titanite-type CaGe2O5 in C2/c, at 16 GPa by Hartree-Fock → reflectance at 589 nm 4.332 %, refractive index at 589 nm 1.526, extinction coefficient at 589 nm 0.000, refractive index at 193 nm 1.558, extinction coefficient at 193 nm 0.000
PdAg2Cu3Sn6 in No. 156 by r²SCAN → volume 20.3 Å³/atom
Ta2ZrS2Se4 in No. 156 by r2SCAN+D3(BJ) → reflectance at 589 nm 24.12 %, refractive index at 589 nm 2.784, extinction coefficient at 589 nm 0.599, refractive index at 193 nm 2.145, extinction coefficient at 193 nm 2.046
Hf2Nb5 in No. 139 by LDA (VWN) → density of states within about 0.2 eV of the Fermi level 1.521 states/eV per atom
Hf3ZrC2 in No. 6, [010] axis strained uniaxially by +2% by PBEsol → density of states within about 0.2 eV of the Fermi level 0.543 states/eV per atom, energy relative to the unstrained cell 4.896 meV/atom, uniaxial stress, positive in tension 4.872 GPa
Tl2MnF6 in No. 164 by TM → volume 14.9 Å³/atom
SrBi2SnO6 in R3, -2.4% biaxial strain in the (10-10) plane, other dimensions held by r²SCAN → energy relative to the unstrained cell 11.51 meV/atom, mean in-plane stress, positive in tension -4.908 GPa
dolomite (CaMgC2O6) by MS1 (remark: doubtful) → hole mass (harmonic mean over directions) 4.242 m_e
C6H9BrN2Se2 in No. 15 by TASK (remark: doubtful) → hole mass (harmonic mean over directions) 3.623 m_e
Na2Nb2Se3Te in No. 156 by PBEsol (remark: doubtful) → static permittivity 14.9
La4Zn3Cu in No. 25 by PET-OMat-S (machine-learned potential) (remark: without LO-TO splitting) → top optical phonon 160 cm-1
TiFe4In in F-43m, +2.4% biaxial strain in the (111) plane, other dimensions held by WC (remark: doubtful) → density of states within about 0.2 eV of the Fermi level 0.644 states/eV per atom, spin polarisation near the Fermi level 13.71 %, largest spin moment on one atom 1.892 μB
La3Ga4Sn2 in C2/m by WC → density of states within about 0.2 eV of the Fermi level 0.358 states/eV per atom
ScZnAlSn in No. 47 by PBEsol → transverse speed of sound in a polycrystal 2.780 km/s, elastic Debye temperature 349.6 K
SnZnSe2 in No. 156, under 2 GPa by r2SCAN+D3(BJ) → computed smallest direct gap 0.617 eV
CuSnZn2O4 in No. 25 by r2SCAN+rVV10 → computed band gap 0.00 eV